formula & system & functional & remark & Arrhenius activation energy for desorption of the gaseous product at 250 °C [eV] & log10 of the rate coefficient for desorption of the gaseous product in s⁻¹ at 250 °C \\
\hline
methylated a-SiO$_2$ representing SiOCH, with surface densities of 2.8 nm⁻² for Si-CH$_3$ and 1.4 nm⁻² for OH & reaction O-H* + Ru(EtCp)2 → O-Ru(EtCp)* + EtCpH (Ru(EtCp)2 = bis(ethylcyclopentadienyl)ruthenium) at a full inhibitor layer of (dimethylamino)dimethyl(3,3,3-trifluoropropyl)silane (bound by SiMe2(C2H4CF3)(NMe2) + H* → SiC5H10F3* + C2H7N; 0.7 per nm²), supercell area 1.45 nm², p$_{gas}$ = 10 Pa & transition-state theory on rev-vdW-DF2//r2SCAN+rVV10 & not checked against measurements; includes a rearrangement of the surface; one patch of a glass that a learned potential made; the slab may have a lower form; with estimated vibrations & 1.34 & 6.3 \\